| formula | space group | method | total EPC strength |
|---|---|---|---|
| Nb5Ge4 | Pnma | linear response in PBEsol | 0.75 |
| Ni3Sb | Pmmn | linear response in PBEsol | 0.21 |